gas-phase reaction MoHF5 → MoF4 + HF by transition-state theory on r²SCAN-D4//PBE0-D3(BJ) (remark: not checked against measurements; the products need a change of spin) => log10(k∞/s⁻¹) at 200 °C 3.7, log10(k∞/s⁻¹) at 300 °C 5.5, log10(k∞/s⁻¹) at 400 °C 6.7
the gas-phase reaction AsH2(NHMe) → AsH3 + HN=CH2 by transition-state theory on ωB97M(2)//PBE0-D3(BJ) (remark: not checked against measurements) => log10(k∞/s⁻¹) at 200 °C -18.2, log10(k∞/s⁻¹) at 300 °C -12.7, log10(k∞/s⁻¹) at 400 °C -8.8
gas-phase reaction B(iBu)3 → BH(iBu)2 + Me2C=CH2 by transition-state theory on ωB97M(2)//ωB97M-V (remark: not checked against measurements) => log10(k∞/s⁻¹) at 200 °C -0.2, log10(k∞/s⁻¹) at 300 °C 2.2, log10(k∞/s⁻¹) at 400 °C 3.8
gas-phase reaction BMe2(StBu) → BMe2(SH) + Me2C=CH2 by transition-state theory on ωB97M(2)//PBE0-D3(BJ) (remark: not checked against measurements) => log10(k∞/s⁻¹) at 200 °C -13.7, log10(k∞/s⁻¹) at 300 °C -8.8, log10(k∞/s⁻¹) at 400 °C -5.4